Ca2Pt2O7 (space group Fd-3m) by r2SCAN -> logarithmic volume derivative of the magnetic moment 0.20, bulk modulus under hydrostatic loading 165 GPa